Calculated properties

[DFT (r2SCAN)] AgTiF6 (P-1): average QTAIM atomic volume of Ag = 15.2 Å3, average QTAIM atomic volume of Ti = 6.5 Å3, average QTAIM atomic volume of F = 14.8 Å3
[DFT (r2SCAN)] KYP4O12 (P2_1): average QTAIM atomic volume of K = 19.8 Å3, average QTAIM atomic volume of Y = 12.1 Å3, average QTAIM atomic volume of P = 2.9 Å3, average QTAIM atomic volume of O = 16.0 Å3
[DFT (r2SCAN)] ZnGa7Al4 (P-1): average QTAIM atomic volume of Zn = 15.5 Å3, average QTAIM atomic volume of Ga = 18.3 Å3, average QTAIM atomic volume of Al = 14.1 Å3
[r²SCAN+rVV10] ZrWMoO8 (P3m1): average QTAIM atomic volume of Zr = 10.1 Å3, average QTAIM atomic volume of W = 11.4 Å3, average QTAIM atomic volume of Mo = 10.9 Å3, average QTAIM atomic volume of O = 16.8 Å3